Computed values

| crystal | symmetry | functional | n_max − n_min | refractive index | lab value |
|---|---|---|---|---|---|
| Gd3AsO7 | Pnma | HSE06, on the structure from r2SCAN, of the electrons alone, at long wavelengths | 0.033 | 2.006 | - |
| dolomite-type MgSn(BO3)2 | - | r2SCAN, of the electrons alone, at long wavelengths | 0.123 | 1.781 | - |
| orthorhombic Li2SnTeO6 | Pnn2, #34 | HSE06, of the electrons alone, at long wavelengths | 0.117 | 1.835 | - |
| rhombohedral K2Ta4O11 | R-3c, #167 | r2SCANh, of the electrons alone, at long wavelengths | 0.070 | 2.148 | - |
| ordoñezite (zinc antimonate) | - | HSE06, of the electrons alone, at long wavelengths | 0.087 | 1.982 | - |
| rhombohedral LaPaSe4 | R-3m, #166 | r2SCANh, of the electrons alone, at long wavelengths | 0.110 | 3.028 | - |
| NaGe2N3 | Cmc21 | r2SCAN, of the electrons alone, at long wavelengths | 0.088 | 2.160 | - |
| monoclinic ZrO2 | P21/c | r2SCANh, of the electrons alone, at long wavelengths | 0.088 | 2.148 | size of the birefringence 0.07 (baddeleyite, single crystal, at 589 nm), refractive index 2.2 (baddeleyite, at 589 nm) |
| triclinic Na5P3O10·6H2O | P-1, #2 | r2SCAN, of the electrons alone, at long wavelengths | 0.036 | 1.474 | refractive index 1.45 (at 589 nm, middle principal value) |
| orthorhombic ordered CdTe0.25Se0.75 | Pmm2, #25 | B3LYP, of the electrons alone, at long wavelengths | 0.008 | 2.597 | - |
| rhombohedral lithium nitrate (LiNO3) | R-3c, #167 | r2SCANh, of the electrons alone, at long wavelengths | 0.260 | 1.586 | refractive index 1.735 (at 589 nm, in the basal plane) |
| orthorhombic CaNb2O4 | Pbcm, #57 | r2SCAN, of the electrons alone, at long wavelengths | 1.144 | 2.813 | - |
| X2-scandium oxyorthosilicate | - | PBE0, of the electrons alone, at long wavelengths | 0.023 | 1.837 | refractive index 1.835 (at 589 nm, least principal value) |
| rhombohedral NiGeO3 | R-3, #148 | HSE06, on the structure from r2SCAN+U, of the electrons alone, at long wavelengths | 0.003 | 2.016 | - |
| Zr2Se3S3 | Pm | r2SCAN, of the electrons alone, at long wavelengths | 0.741 | 2.812 | - |
| trigonal Tl6TeS2 | P31m, #157 | r2SCAN, of the electrons alone, at long wavelengths | 0.075 | 3.585 | - |
| chalcopyrite silver indium sulfide | - | r2SCANh, of the electrons alone, at long wavelengths | 0.013 | 2.444 | refractive index 2.5 (chalcopyrite) |
| trigonal Bi4GeTe7 | P-3m1, #164 | r2SCAN, of the electrons alone, at long wavelengths | 1.032 | 5.217 | - |
| tetragonal magnesium orthotitanate (Mg2TiO4) | P4122, #91 | r2SCANh, of the electrons alone, at long wavelengths | 0.021 | 1.905 | Mg2TiO4 (cubic, Fd-3m): refractive index 1.959 (at 589 nm) |
| alpha-alumina | - | r2SCANh, of the electrons alone, at long wavelengths | 0.008 | 1.733 | size of the birefringence 0.008 (corundum, ruby and sapphire varieties), refractive index 1.76 (sapphire, birefringent) |
| monoclinic Li3B3As2O9 | P21/c, #14 | r2SCANh, of the electrons alone, at long wavelengths | 0.186 | 1.759 | - |
| Li2FeSiO4 | Pmn21 | HSE06, on the structure from r2SCAN+U, of the electrons alone, at long wavelengths | 0.040 | 1.707 | - |
| KCuTe | P63/mmc | r2SCAN, of the electrons alone, at long wavelengths | 0.824 | 2.553 | - |
| CdZn3Se4 | P-43m | HSEsol, of the electrons alone, at long wavelengths | 0.000 | 2.490 | - |